DFT results

Task: estimate the DFT (PBEsol) result for Sc2TaNbO8 in No. 5.
Answer: relative energy vs. the P2 ordering with 75% heteroatomic pairs 39.94 meV atom⁻¹